Calculated properties

[DFT (r2SCAN)] La3PdIn11 (P4/mmm): free-carrier plasma energy without interband screening = 4.56 eV, unscreened plasma energy (minimum over polarisation directions) = 3.17 eV, lowest plasmon energy = 11.78 eV, −ε′/ε″ (633 nm) = 0.67, solar absorptivity of the opaque material = 30 %, daylight transmission at 10 nm thickness = 21 %
[DFT (r2SCAN)] cubic AgAu4Bi (No. 216): free-carrier plasma energy without interband screening = 3.65 eV, lowest plasmon energy = 10.28 eV, −ε′/ε″ (633 nm) = 0.13, solar absorptivity of the opaque material = 37 %, daylight transmission at 10 nm thickness = 28 %, mean imaginary dielectric constant ε₂ due to interband transitions at wavelengths of 800 to 2500 nm = 56
[DFT (r2SCAN)] LaSc2P3 (P-3m1): free-carrier plasma energy without interband screening = 2.01 eV, lowest plasmon energy = 16.00 eV, solar absorptivity of the opaque material = 60 %, daylight transmission at 10 nm thickness = 36 %, hyperbolic bandwidth = 0.00 eV, mean imaginary dielectric constant ε₂ due to interband transitions at wavelengths of 800 to 2500 nm = 9.2
[DFT (r2SCAN)] hexagonal LaAuSi (No. 187): free-carrier plasma energy without interband screening = 3.01 eV, unscreened plasma energy (minimum over polarisation directions) = 2.34 eV, lowest plasmon energy = 13.29 eV, solar absorptivity of the opaque material = 51 %, daylight transmission at 10 nm thickness = 39 %, hyperbolic bandwidth = 0.00 eV